First-principles data

- tetragonal Co3Ni2RuSc6 [I4mm, tetragonal]: DFT (PBEsol) energy of mixing ΔE_mix (reference states: Sc3Ru2Ni and Sc3Co2Ni, both in space group P4/mmm) -4.782 meV/atom, Hill-averaged Poisson ratio 0.302, longitudinal sound speed in the polycrystalline material 5.810 km s⁻¹, transverse sound velocity vt of the polycrystalline aggregate 3.094 km s⁻¹, θD from elastic constants 417.3 K